First-principles data

compound & theory & remark & result \\
\hline
ZrCr$_2$ on top of CdS (10$\bar{1}$0) & r2SCAN with HSE06 band edges & this method failed its lab check & n-type Schottky barrier height 0.29 eV; p-type Schottky barrier height 1.87 eV \\
1L-Mo$_{0.5}$W$_{0.5}$Te$_2$/1L-MoTe$_2$ & r2SCAN+rVV10 with HSE06 band edges & - & conduction band lineup (Mo$_{0.5}$W$_{0.5}$Te$_2$ measured from MoTe$_2$) 0.104 eV \\
Si$_{0.5}$Ge$_{0.5}$/Ge(001) interface & hybrid DFT (HSE06) & the alloy is an ordered stand-in & valence band lineup (Si$_{0.5}$Ge$_{0.5}$ measured from Ge) -0.11 eV; conduction band lineup (Si$_{0.5}$Ge$_{0.5}$ measured from Ge) -0.23 eV \\
orthorhombic YCuS$_2$ (100)/orthorhombic InGaN$_2$ (010) [wurtzite (10-10)] & r2SCAN+rVV10 with HSE06 band edges & - & valence band lineup (YCuS$_2$ measured from InGaN$_2$) 0.66 eV; conduction band lineup (YCuS$_2$ measured from InGaN$_2$) 1.72 eV \\
Fm-3m NdSb(100) on Pm-3m SrTiO3(100) & r2SCAN+rVV10 & this method failed a lab check: work of separation & ideal work of separation 0.89 J/m2 \\
MoB on top of Ge (100) & r2SCAN with HSE06 band edges & this method failed its lab check & n-type Schottky barrier height 0.66 eV; p-type Schottky barrier height -0.01 eV \\
tetragonal GeO$_2$ (100)/cubic SrZrO$_3$ (100) & r2SCAN+rVV10 with HSE06 band edges & - & valence band lineup (GeO$_2$ measured from SrZrO$_3$) -1.42 eV; conduction band lineup (GeO$_2$ measured from SrZrO$_3$) -2.52 eV \\
413 MAX phase AlTi$_4$N$_3$ (0001) grown on tetragonal Sr$_4$P$_2$O (001) & r2SCAN+rVV10 & this method failed a lab check: work of separation & ideal work of separation 1.33 J/m2 \\
monoclinic Cu$_2$GeSe$_3$ (010) grown on orthorhombic LaInO$_3$ (100) & r2SCAN+rVV10 & - & ideal work of separation 1.20 J/m2; closest atomic contact across the interface 1.83 Å; interface dipole potential 1.35 eV \\
In$_{0.5}$Al$_{0.5}$P–Al$_{0.25}$Ga$_{0.75}$As$_{0.9375}$P$_{0.0625}$ heterointerface, strained to GaAs (001) & HSE06+SOC & - & conduction band lineup (Al$_{0.25}$Ga$_{0.75}$As$_{0.9375}$P$_{0.0625}$ measured from In$_{0.5}$Al$_{0.5}$P) 0.081 eV; valence band lineup (In$_{0.5}$Al$_{0.5}$P measured from Al$_{0.25}$Ga$_{0.75}$As$_{0.9375}$P$_{0.0625}$) -0.608 eV; calculated bandgap of In$_{0.5}$Al$_{0.5}$P 2.199 eV; calculated bandgap of Al$_{0.25}$Ga$_{0.75}$As$_{0.9375}$P$_{0.0625}$ 1.672 eV \\
1L h-BN contacted by RuAl (110) & r2SCAN+rVV10 with HSE06 band edges & - & n-type Schottky barrier height 2.991 eV; p-type Schottky barrier height 2.63 eV \\
cubic BN (110)/cubic C (110), fit 2 & r2SCAN+rVV10 with dielectric-dependent hybrid r2SCAN band edges & this method missed its lab check & conduction band lineup (BN measured from C) -0.77 eV \\
hexagonal Si$_3$N$_4$ (0001) grown on face-centered cubic Pd (111) & r2SCAN+rVV10 & this method missed its lab check & out-of-plane high-frequency dielectric constant of the film 4.11 \\
tetragonal MgF$_2$ (101)/hexagonal WSe$_2$ (0001) & r2SCAN+rVV10 with HSE06 band edges & - & valence band lineup (MgF$_2$ measured from WSe$_2$) -5.31 eV; conduction band lineup (MgF$_2$ measured from WSe$_2$) 2.91 eV \\
SiO$_2$ grown on 4H-SiC (0001) & r2SCAN+rVV10 & not checked against measurements & film's static dielectric constant along the surface normal 3.93 \\
hexagonal TaSi$_2$ (10$\bar{1}$0) grown on cubic CsPbF$_3$ (110) & r2SCAN+rVV10 & this method failed a lab check: work of separation & ideal work of separation 1.28 J/m2 \\
1L-GaGeTe/1L-WSi$_2$N$_4$ & r2SCAN+rVV10 & - & binding energy E$_b$ 16.81 meV Å⁻²; interface spacing 3.627 Å; interface dipole energy 0.107 eV \\
1L-PtTeSe/1L-PdS$_2$ & r2SCAN+rVV10 with HSE06 band edges & this method failed a lab check: barrier for holes & valence band lineup (PdS$_2$ measured from PtTeSe) -0.637 eV \\
hexagonal NbAu$_2$ (10$\bar{1}$0) grown on SnSe (100) [Pnma] & r2SCAN+rVV10 & this method failed a lab check: work of separation & ideal work of separation 2.24 J/m2 \\
cubic MgAu (100) grown on tetragonal AgTcO$_4$ (001) & r2SCAN+rVV10 & - & closest atomic contact across the interface 1.93 Å; interface dipole potential -2.15 eV \\
AuAl2 on 3C-SiC(001) & DFT (r2SCAN) & - & interface energy per unit area 1.66 J/m2 \\
I4/mmm NbPd3(112) on Pnma GeS(100) & r2SCAN+rVV10 with HSE06 band edges & this method failed a lab check: a barrier's change between two metals on one substrate & n-type Schottky barrier height 0.62 eV; p-type Schottky barrier height 1.07 eV \\
CoSi on CdS(0001) & r2SCAN with HSE06 band edges & this method failed a lab check: a barrier's change between two contacts on one III–V crystal; this method failed a lab check: a barrier's change between two nitrides or other such compounds on Si or Ge & n-type Schottky barrier height 0.19 eV; p-type Schottky barrier height 1.97 eV \\
trigonal Te (10$\bar{1}$0)/monoclinic InGa$_3$N$_4$ (010) [wurtzite (11-20)] & r2SCAN+rVV10 with HSE06 band edges & - & valence band lineup (Te measured from InGa$_3$N$_4$) 1.24 eV; conduction band lineup (Te measured from InGa$_3$N$_4$) -0.53 eV \\